Computed values

crystal	space group	case	method	total spin population on the N atoms [electrons]	total spin population on the Si atoms [electrons]
beta-silicon nitride	P6_3/m, No. 176	nitrogen–silicon divacancy, spin-1 defect with charge +1, at the nitrogen site surrounded by 3 silicon atoms at an average of 1.73 Å, symmetry close to C1	PBEsol on HSE06 geometries	1.94	0.06